crystal	space group	system	functional	chemical ordering energy from an ML potential on its own optimized structures, without DFT reoptimization [meV per atom]
orthorhombic Ga2Ca2SrSi2	Immm	pair: Ga Si	a learned potential, in random cells that it relaxed and DFT didn't	34
rhombohedral Bi2CaSe4	R-3m	pair: Bi Ca	a learned potential, in random cells that it relaxed and DFT didn't	26
B19 RhMo	-	-	a learned potential, in random cells that it relaxed and DFT didn't	122
hexagonal Nb2Ti3Ge3	P6_3/mcm	pair: Nb Ti	a learned potential, in random cells that it relaxed and DFT didn't	-9
wurtz-stannite HgCu2SiS4	-	pair: Cu Hg	a learned potential, in random cells that it relaxed and DFT didn't	27
chalcopyrite magnesium germanium phosphide	-	pair: Ge Mg	a learned potential, in random cells that it relaxed and DFT didn't	118